First-principles data

- O-vacancy defect near the interface of an amorphous Al2O3 film on amorphous SiO2, 0.5 Å into the amorphous SiO2 from interface 1: HSE06 (remark: one site in one model; shallow levels aren't counted; the defect moves or rebonds away from this site; includes a wider rearrangement of the stack) lowest-formation-energy charge state with the Fermi level at the valence band edge of amorphous Al2O3 2 e, stable charge state at the CBM of amorphous Al2O3 -2 e